DFT results

Q: What does r2SCAN+rVV10 give for rhombohedral AsTe₃ [R3̄m, rhombohedral]?
A: The reflectance (λ = 450 nm) is 94 %, the reflectance (λ = 550 nm) is 95 %, the reflectance (λ = 633 nm) is 96 % and the reflectance (λ = 650 nm) is 96 %.

Task: estimate the r2SCAN result for orthorhombic ThTc₄Ge₂ [Cmmm, orthorhombic].
Answer: reflectance (λ = 450 nm) 58 %, reflectance (λ = 550 nm) 55 %, reflectance (λ = 633 nm) 54 % and reflectance (λ = 650 nm) 54 %